Computed values

| compound | symmetry | theory | remark | conduction-band effective mass [m₀] |
|---|---|---|---|---|
| AgBiV4O12 | P-1 | DFT-PBE | doubtful | 3.29 |
| tetragonal V2NbTaO10 | P4 | DFT-PBEsol | doubtful | 0.93 |